monoclinic N2OSiSn (Cc); rev-vdW-DF2; computed smallest direct gap 2.399 eV
trigonal Co3Cu4Ti (P3m1); DFT (PBE); computed band gap 0.00 eV
orthorhombic B2CoW2 (Immm), at p = 4 GPa; DFT (PBE); density of states within about 0.2 eV of the Fermi level 0.470 states/eV per atom
Ga3PAsSb (Imm2); WC (remark: doubtful: the gap is so narrow that the bands may be inverted); hole mass (harmonic mean over directions) 0.050 m_e